Simulation summary

PBEsol predicts that monoclinic IrNiGe2 (#11) has a lowest optical phonon at the zone centre (negative if imaginary) of 90.39 cm⁻¹.

SevenNet-l3i5 (machine-learned potential) gives trigonal Ac2SeTeBr2 (#164) a lowest optical phonon at the zone centre (negative if imaginary) of -35.11 cm⁻¹.

HSE06 predicts that tetragonal Al2Ag2Y (#139) has a lowest optical phonon at the zone centre (negative if imaginary) of 80.58 cm⁻¹.

PBEsol gives In2GaAl2As5 (I-4m2) a lowest optical phonon at the zone centre (negative if imaginary) of 46.63 cm⁻¹.

r2SCAN gives Ag2MnSiSSe3 (Cm) a lowest optical phonon at the zone centre (negative if imaginary) of 40.66 cm⁻¹.

PET-OMAD-S (machine-learned potential) predicts that orthorhombic Sn2MgSrSe4 (#65) has a lowest optical phonon at the zone centre (negative if imaginary) of 54.27 cm⁻¹.

SevenNet-0 (machine-learned potential) gives orthorhombic scandium orthotantalate (#65) a lowest optical phonon at the zone centre (negative if imaginary) of 44.17 cm⁻¹.

LDA predicts that TaVSi (P4/nmm) has a lowest optical phonon at the zone centre (negative if imaginary) of 111.3 cm⁻¹.

SevenNet-l3i5+D3(BJ) (machine-learned potential) predicts that NaAlZr2O6 (Pmm2) has a lowest optical phonon at the zone centre (negative if imaginary) of -197.0 cm⁻¹.

SevenNet-0 (machine-learned potential) gives triclinic TaMn2CoO6 (#1) a lowest optical phonon at the zone centre (negative if imaginary) of 99.85 cm⁻¹.

HSE12s gives TaPd6Sb (P4/mmm) a lowest optical phonon at the zone centre (negative if imaginary) of 76.55 cm⁻¹.

PBEsol gives orthorhombic Fe3MnB4 (#25) a lowest optical phonon at the zone centre (negative if imaginary) of 179.9 cm⁻¹.